Q: What does r²SCAN give for AlGe3W2 [P4mm]?
A: The mean net atomic charge of W from Bader analysis is -0.29 e, the mean net atomic charge of Al from Bader analysis is 1.77 e and the mean net atomic charge of Ge from Bader analysis is -0.40 e.

Task: estimate the r²SCAN+rVV10 result for C15H15FN2O2 [P-1].
Answer: mean net atomic charge of C from Bader analysis 0.27 e, mean net atomic charge of H from Bader analysis 0.11 e, mean net atomic charge of O from Bader analysis -1.20 e, mean net atomic charge of N from Bader analysis -1.32 e and mean net atomic charge of F from Bader analysis -0.70 e

Task: estimate the r²SCAN result for TiTa2Si6 [C222].
Answer: mean net atomic charge of Ti from Bader analysis 1.28 e, mean net atomic charge of Ta from Bader analysis 0.93 e and mean net atomic charge of Si from Bader analysis -0.52 e

Q: What does r²SCAN give for Ba2CrH6 [Fm-3m]?
A: The mean net atomic charge of Ba from Bader analysis is 1.39 e, the mean net atomic charge of Cr from Bader analysis is 1.07 e and the mean net atomic charge of H from Bader analysis is -0.64 e.

Task: estimate the r²SCAN result for BaCuN4Pu2 [Cmcm].
Answer: mean net atomic charge of Ba from Bader analysis 1.38 e, mean net atomic charge of Cu from Bader analysis 0.59 e, mean net atomic charge of Pu from Bader analysis 2.02 e and mean net atomic charge of N from Bader analysis -1.50 e

Task: estimate the r²SCAN+rVV10 result for Cs2GeSe3 [C2/m].
Answer: mean net atomic charge of Cs from Bader analysis 0.80 e, mean net atomic charge of Ge from Bader analysis 1.03 e and mean net atomic charge of Se from Bader analysis -0.88 e

Q: What does r²SCAN+rVV10 give for Sc5Te6 [P-3m1]?
A: The mean net atomic charge of Sc from Bader analysis is 1.55 e and the mean net atomic charge of Te from Bader analysis is -1.29 e.

Q: What does r²SCAN+U give for Br6K2NpRb [P2_1/c]?
A: The mean net atomic charge of Rb from Bader analysis is 0.85 e, the mean net atomic charge of K from Bader analysis is 0.87 e, the mean net atomic charge of Np from Bader analysis is 2.00 e and the mean net atomic charge of Br from Bader analysis is -0.77 e.

Q: What does r²SCAN give for Au4Ga3InY2 [P-4m2]?
A: The mean net atomic charge of Y from Bader analysis is 1.81 e, the mean net atomic charge of Au from Bader analysis is -1.21 e, the mean net atomic charge of In from Bader analysis is 0.44 e and the mean net atomic charge of Ga from Bader analysis is 0.26 e.

Q: What does r²SCAN+rVV10 give for C8H12FN7O3 [P-1]?
A: The mean net atomic charge of C from Bader analysis is 1.05 e, the mean net atomic charge of H from Bader analysis is 0.46 e, the mean net atomic charge of O from Bader analysis is -1.28 e, the mean net atomic charge of N from Bader analysis is -1.33 e and the mean net atomic charge of F from Bader analysis is -0.68 e.

Q: What does r²SCAN give for F8Hg2InTl [P-1]?
A: The mean net atomic charge of Tl from Bader analysis is 0.94 e, the mean net atomic charge of Hg from Bader analysis is 1.33 e, the mean net atomic charge of In from Bader analysis is 2.19 e and the mean net atomic charge of F from Bader analysis is -0.72 e.

Task: estimate the r²SCAN+U result for Br6CdRbU [P-31c].
Answer: mean net atomic charge of Rb from Bader analysis 0.88 e, mean net atomic charge of Cd from Bader analysis 1.11 e, mean net atomic charge of U from Bader analysis 2.04 e and mean net atomic charge of Br from Bader analysis -0.67 e

Q: What does r²SCAN give for CaNb2O6 (calcium metaniobate) [Pbam]?
A: The mean net atomic charge of Ca from Bader analysis is 1.68 e, the mean net atomic charge of Nb from Bader analysis is 2.86 e and the mean net atomic charge of O from Bader analysis is -1.23 e.

Q: What does r²SCAN+rVV10 give for InAlTe2 [I4/mcm]?
A: The mean net atomic charge of In from Bader analysis is 0.54 e, the mean net atomic charge of Al from Bader analysis is 1.97 e and the mean net atomic charge of Te from Bader analysis is -1.26 e.

Task: estimate the r²SCAN result for CSc5Se2 [Pbam].
Answer: mean net atomic charge of Sc from Bader analysis 1.19 e, mean net atomic charge of C from Bader analysis -2.47 e and mean net atomic charge of Se from Bader analysis -1.75 e

Q: What does r²SCAN give for Au2GdZn3 [P6/mmm]?
A: The mean net atomic charge of Gd from Bader analysis is 1.63 e, the mean net atomic charge of Au from Bader analysis is -0.97 e and the mean net atomic charge of Zn from Bader analysis is 0.10 e.

Q: What does r²SCAN give for AgO7Si2Zr [C2]?
A: The mean net atomic charge of Ag from Bader analysis is 1.09 e, the mean net atomic charge of Zr from Bader analysis is 2.77 e, the mean net atomic charge of Si from Bader analysis is 3.33 e and the mean net atomic charge of O from Bader analysis is -1.50 e.

Q: What does r²SCAN give for CaGaRh2Sn [P4/nmm]?
A: The mean net atomic charge of Ca from Bader analysis is 1.45 e, the mean net atomic charge of Rh from Bader analysis is -0.98 e, the mean net atomic charge of Ga from Bader analysis is 0.30 e and the mean net atomic charge of Sn from Bader analysis is 0.21 e.

Q: What does r²SCAN+rVV10 give for Cl7IrTe7 [P-1]?
A: The mean net atomic charge of Ir from Bader analysis is -0.39 e, the mean net atomic charge of Te from Bader analysis is 0.60 e and the mean net atomic charge of Cl from Bader analysis is -0.54 e.

Task: estimate the r²SCAN result for Pd2Bi [Cmcm].
Answer: mean net atomic charge of Pd from Bader analysis -0.27 e and mean net atomic charge of Bi from Bader analysis 0.53 e

Task: estimate the r²SCAN+U result for LaCrRuO6 [P-1].
Answer: mean net atomic charge of La from Bader analysis 2.30 e, mean net atomic charge of Cr from Bader analysis 2.08 e, mean net atomic charge of Ru from Bader analysis 2.13 e and mean net atomic charge of O from Bader analysis -1.09 e

Q: What does r²SCAN give for Rh2InGa [P4/mmm]?
A: The mean net atomic charge of Rh from Bader analysis is -0.66 e, the mean net atomic charge of In from Bader analysis is 0.66 e and the mean net atomic charge of Ga from Bader analysis is 0.67 e.

Task: estimate the r²SCAN result for CaLiP [Pnma].
Answer: mean net atomic charge of Li from Bader analysis 0.85 e, mean net atomic charge of Ca from Bader analysis 1.40 e and mean net atomic charge of P from Bader analysis -2.26 e

Q: What does r²SCAN give for Ba2SrTi2O7 [I4/mmm]?
A: The mean net atomic charge of Ba from Bader analysis is 1.54 e, the mean net atomic charge of Sr from Bader analysis is 1.64 e, the mean net atomic charge of Ti from Bader analysis is 2.32 e and the mean net atomic charge of O from Bader analysis is -1.34 e.